Compound; Symmetry; System; Method; Result
skutterudite Co2Ge3S3; -; (11-20) slab, terminated by a half-occupied layer of S, with Ge2S2 beneath; DFT-r2SCAN; vacuum work function 4.90 eV
La2CP; P1; (010) slab, terminated by 2 La, with CP beneath; DFT-r2SCAN; vacuum work function 2.37 eV
BaSb2B4O12; C2/c; -; DFT-r2SCAN; "computed smallest direct band-gap energy E_g,dir 4.53 eV; computed energy gap including spin-orbit interaction 4.34 eV"
LaAg2; Imma; (011) slab, Ag-terminated, with LaAg beneath; DFT-r2SCAN; perpendicular relaxation of the outermost silver atoms away from the slab's central plane -0.23 angstrom